{"formula": "α-cristobalite SiO2(101) slab bearing 4.9 single silanols (≡Si-OH) per square nanometer of surface", "case": "band of the O-H stretch of OH bonded to Si (one mode per cell) at the reacting site before the step O-SiMe3* + MgCp2 → O-Mg(C5H5)* + Si(C5H5)Me3 (earlier: SiMe3(NMe2) binds at O-H and loses NMe2 as HNMe2), 1.6 nm² cell", "xc": "PBEsol", "mean bond distance of the stretching bonds [angstrom]": 0.975}